DFT-PBEsol gives monoclinic Ca3ZnO4 in Pm (remark: without LO-TO splitting) a highest Γ-point phonon frequency of 510 cm-1.
DFT-PBEsol predicts that cubic Sr2LuPO6 in Fm-3m (starting from the R-3 structure) has an average volume per atom of 11.6 Å^3/atom.
PET-OMat-S (machine-learned potential) predicts that tetragonal Zr4Nb3 in I4/mmm has an average volume per atom of 20.7 Å^3/atom.
Stillinger-Weber (force field) gives triclinic Cd8S2Te5Se in P1 a K0 of 48 GPa.
rVV10 gives rhombohedral Sb2Se2Te in R3m a lowest zone-center optical phonon frequency (negative if imaginary) of 44.09 cm-1.
DFT-HSE06 gives tetragonal CoCu5 in P4/mmm (+2.25% [001] uniaxial strain) a computed bandgap of 0.00 eV.
DFT-PBEsol predicts that rhombohedral LaNi2In in R-3m has a product of resistivity and electron mean free path, averaged over directions of 11.71 10⁻¹⁶ Ω m², an in-plane ρλ product of 9.475 10⁻¹⁶ Ω m², a bulk resistivity × MFP, c direction of 22.18 10⁻¹⁶ Ω m², a Poisson's ratio from the Hill-averaged bulk and shear moduli of 0.326, a longitudinal sound speed in the polycrystalline material of 3.916 km/s and a polycrystalline shear wave velocity of 1.989 km/s.
TPSSh predicts that orthorhombic K2PbO3 (potassium plumbate) in Cmc21 has a computed minimum direct band gap of 2.471 eV.
PET-OMat-S+D3(BJ) (machine-learned potential) predicts that orthorhombic In5P4As in Imm2 has an elastic Debye temperature θD of 274.3 K.
evGW0@r2SCAN predicts that calcium titanate-type magnesium aluminate (uniaxial [001] strain of +1%, laterally clamped) has a computed bandgap of 8.49 eV.
SOGGA predicts that rhombohedral MgZn2Be3As3H3 in R3 (remark: doubtful: the cell and its end members may not have kept one structure) has a ΔH_mix relative to MgBeAsH (P3m1) and ZnBeAsH (P3m1) of 8.195 meV atom⁻¹.
PET-OMAD-S (machine-learned potential) gives orthorhombic Ca6PtAg in Amm2 (+0.75% [010] uniaxial strain) an energy relative to the unstrained structure of 0.130 meV atom⁻¹ and a stress along the uniaxial loading direction (positive for tension) of 0.186 GPa.
DFT-PBEsol predicts that Pt2Cu2AsPS4 in Cm (at 8 GPa) (remark: without LO-TO splitting) has a highest Γ-point phonon frequency of 464 cm-1.
DFT-PBEsol predicts that orthorhombic LuAuOSe in Cmme has a computed minimum direct band gap of 0.307 eV.
DFT-r2SCAN gives ZnIn2SiO6 in R-3 a unit-cell edge length a of 5.263 Å, a c-axis length of 12.96 Å, a crystallographic density Dx of 6.715 g/cm^3 and an average nearest-neighbor distance of 1.887 Å.
DFT-r2SCAN gives BaPt2Cu4 in I4/mmm a density of states N(E) averaged over approximately EF ± 0.2 eV of 0.364 states/eV per atom.